Calculated properties

At the r²SCAN level, aluminate sodalite Cd4Al6O12S shows an energy separation between the two highest valence bands of 0.00 eV.